- FeCo5 (space group No. 12): DFT-r2SCAN maximum ρλ over the transport axes 7.49 ×10⁻¹⁶ Ω m², current spin polarization 62 %